At the RPBE level, diffusion of Re along the fcc Ir Σ5 (310)[001] symmetric tilt GB (remark: the same calculation in r2SCAN missed its lab check) shows a migration energy of the substitutional rhenium–iridium vacancy complex along [001] of 1.72 eV, a migration energy of the substitutional rhenium–iridium vacancy complex along [1$\bar{3}$0] of 2.16 eV and a Re interstitial(cy) migration barrier along [001] of 0.74 eV.